Ta((CH3)3CN)(NH2) adsorbed on N-terminated ε-TaN(10-11) was studied in rev-vdW-DF2, where its closest Ta(ads)–N(surf) contact equals 2.21 Å, its minimum Ta(ads)-Ta(surf) bond distance equals 2.77 Å, its closest N(ads)–Ta(surf) contact equals 2.02 Å, its largest C-C bond length inside the adsorbate equals 1.54 Å, its longest intra-adsorbate Ta-N bond length equals 2.17 Å and its d(C–N) in the adsorbate equals 1.47 Å.